Calculated properties

At the r2SCAN+D3(BJ) level, trigonal ordered HfS0.5SeTe0.5 (space group #156) (remark: doubtful: the average over energy may be far from the value at the Fermi level itself, and can even change the other way) shows a density of states within about 0.4 eV of the Fermi level of 0.307 states/eV per atom.

At the DFT-PBE level, trigonal PtZnSn2 (space group #164) shows an elastic constant C13 of 44.80 GPa, an elastic constant C33 of 151.2 GPa and an elastic constant C44 of 28.72 GPa.

According to DFT-PBEsol, orthorhombic Pd5PtGe3 (space group #38) has a formation energy of -0.56 eV per atom.

According to DFT-PBEsol, a thin film exposing the (001) face of AgCuSn (around 13 Å in thickness) has a work function of 4.43 eV.

According to DFT-PBEsol, monoclinic Zn7InS8 (space group #8) (closely spaced impurity pair) has a shortest distance between the two In atoms of 3.956 Å.

According to DFT-PBEsol, a neutral H vacancy (site 2 of 2) in LiHS (space group Pmc21) (24-atom cell) has a mean outward shift of the defect site's first shell of neighbours of 0.443 Å and a largest shift of a host atom of 0.443 Å.

At the hybrid DFT (HSE06) level, an ultrathin sheet of ordered AlTe0.5Se0.5 (remark: doubtful) shows an electron affinity of 3.38 eV.

According to DFT (LDA), Cu substituting for Mg (CuMg) in cubic MgIrAl2 (space group #225) (1 out of 8) has a density of states within about 0.4 eV of the Fermi level of 0.263 states/eV per atom.